ordered In0.625Ga0.375Se0.875S0.125 (P1), Se_i^0 defect, simulation box of 32 atoms by HSE06+D3(BJ) -> calculated widest gap near the Fermi level 1.273 eV, calculated gap between filled and empty levels 1.273 eV
Ti4C3Bi (P6_3/mmc) by BEEF-vdW -> density of states within about 0.4 eV of the Fermi level 0.503 states/eV per atom
Ti3FeAl3Si2 (P31m), As_Si defect, 1/6 substitution by DFT-PBEsol -> density of states within about 0.4 eV of the Fermi level 0.776 states/eV per atom
Ti5Al2C3 MAX phase, Ge_Al defect, 1/8 substitution by DFT-r2SCAN -> density of states within about 0.4 eV of the Fermi level 0.315 states/eV per atom
Sr2GdO4 (100) (Pbam), film 12.2 angstroms in thickness by DFT-HSE06 (remark: doubtful: it includes the strain energy of another functional's geometry) -> surface energy 1.2 J/m²
Ni2CuAl (Pmmm) by DFT-r2SCAN -> volume 11 Å³ per atom
Mg3YCu8 (Cm), Mg_Cu^0 defect (site 4 of 4), simulation box of 36 atoms by DFT-r2SCAN -> mean outward shift of the defect site's first shell of neighbours 0.067 Å, largest shift of a host atom 0.086 Å
Li3HTeO4 (P2_1/m), V_O^0 defect (next to 1 H), 36-site supercell, all Δμ = 0 relative to the elemental phases by DFT (LDA) (remark: doubtful: it includes the strain energy of another functional's geometry) -> formation energy 4.5 eV
Cd2HgS3 (100) (Cmc2_1), film 6.2 angstroms in thickness by N12 -> ionization energy 5.7 eV
IrPdGe2 (Pmn2_1) by DFT-PBEsol -> density of states within about 0.2 eV of the Fermi level 0.183 states/eV per atom, shear modulus (Hill average) 79.92 GPa, Young's modulus (Hill average) 208.2 GPa, Poisson's ratio (Hill average) 0.303, longitudinal speed of sound in a polycrystal 4.880 km/s, transverse speed of sound in a polycrystal 2.596 km/s
B4P3N (Imm2) by DFT-HSE06 -> electron effective mass 0.37 electron masses
Sr2PtNi3Ge4 (P-4m2), V_Ge^0 defect (site 2 of 3), simulation box of 30 atoms by HSE12 -> density of states within about 0.4 eV of the Fermi level 0.414 states/eV per atom
Ta5Mo (Cmmm) by EAM (force field) (remark: without LO-TO splitting) -> highest zone-center phonon 194 cm⁻¹
TiSi2C3 (P3m1), Ga_Ti defect, 1/9 substitution by DFT-r2SCAN -> substitution energy 2.4 eV
Cd2SnSe4 (I-4), vanadium on the Sn site, 1/5 substitution by DD-RSH-CAM (remark: doubtful) -> calculated widest gap near the Fermi level 2.325 eV
Li2IrCl6 (R-3) by r2SCAN+rVV10 -> lattice constant a 6.160 Å, lattice constant c 16.81 Å, density 3.776 g/cm³, mean distance to the nearest neighbour 2.370 Å, mean spacing of the layers 5.603 Å
Hf3S3Se2Te (R3), 2D slab, 1-layer slab by rVV10 -> electron affinity 5.0 eV
Al2Si2P3Br3 (P31m), 2D slab, 2L by mTASK (remark: doubtful) -> ionization energy 6.5 eV
CaZrP (100) (P4/nmm), film 10.2 angstroms in thickness by PET-OMat-S (machine-learned potential) -> surface energy 1.0 J/m²
CaNi2Cu4 (I4/mmm) by DFT-PBEsol -> density of states within about 0.2 eV of the Fermi level 0.569 states/eV per atom, shear modulus (Hill average) 52.14 GPa, Young's modulus (Hill average) 137.9 GPa, elastic constant C11 180.8 GPa, elastic constant C12 126.0 GPa, elastic constant C13 76.99 GPa
V15Co (Cmmm), v_V^0 defect (site 3 of 7), simulation box of 32 atoms by DFT-r2SCAN -> mean outward shift of the defect site's first shell of neighbours -0.113 Å, largest shift of a host atom 0.116 Å
Sr4PbS5 (I4/mmm) by GAM -> hole mass (harmonic mean over directions) 0.312 m_e
Sc3TiIr4 (110) (P4/mmm), film 4.4 angstroms in thickness by DFT-PBEsol -> density of states within about 0.2 eV of the Fermi level 0.597 states/eV per atom
Cs2PdH2 (Pnnm), Pt_Pd defect, 1/6 substitution by DFT-HSE06 (remark: doubtful: it includes the strain energy of another functional's geometry) -> substitution energy -0.3 eV